sodium lithium rhodium sulfide (Na2LiRh3S6) (R-3, #148) | r²SCAN+rVV10 (remark: doubtful: it includes the strain energy of another functional's geometry) | mixing energy relative to LiRhS2 and NaRhS2 in the P-3m1 structure 12.91 meV atom⁻¹